bare W(110) versus hydroxylated monoclinic ZrO₂(1̄11), with 4.5 bridging OH per nm², initial uptake of tetrakis(dimethylamido)hafnium after the inhibitor butanal (100 Pa; a full layer wherever it stays), precursor partial pressure 10 Pa; transition-state theory on optB88-vdW//r2SCAN+rVV10 (no better than guessing on published processes) (remark: r2SCAN+rVV10 missed its lab check on sticking probabilities; first steps on ideal surfaces, not a film's selectivity; this approach missed its lab check on selectivity; uptake on W(110) may be too high; uptake on ZrO2 is rough); orders of magnitude by which uptake on W(110) is faster than on ZrO₂ at 150 °C: -16.1; orders of magnitude by which uptake on W(110) is faster than on ZrO₂ at 250 °C: -15.1; orders of magnitude by which uptake on W(110) is faster than on ZrO₂ at 350 °C: -14.3